Computed values

compound	symmetry	functional	shear modulus of elasticity [GPa]	elastic modulus (E) [GPa]
MnBO$_{3}$	#15	r2SCAN	80	206
Tb(SO$_{3}$)Cl	#62	r2SCAN+rVV10	20	54
Co$_{8}$Al	#139	r2SCAN	92	239
CaAu$_{5}$	#216	r2SCAN	29	80
Fe$_{4}$Ni$_{15}$As	#123	r2SCAN	97	252
BaPbTi$_{2}$O$_{6}$	#38	r2SCAN	59	145
CdTi$_{6}$N$_{4}$	#63	PBEsol	115	292
SrAuAs	#194	r2SCAN	36	91
Gd$_{2}$HgO$_{4}$	#164	r2SCAN	18	52
SrCu2Sn2	C2/m	r2SCAN+rVV10	36	91
Hf3AlC	Cmcm	r2SCAN	109	264
CuAu-type NiPt	-	r2SCAN	100	263
Ba$_{3}$Rh$_{7}$B$_{2}$	#166	r2SCAN	42	112
SrRuSi$_{2}$	#11	r2SCAN+rVV10	60	152
Mn(NO3)2	Pa-3	r2SCAN+rVV10	9	25
Pr$_{2}$CrN$_{3}$	#71	r2SCAN+rVV10	106	260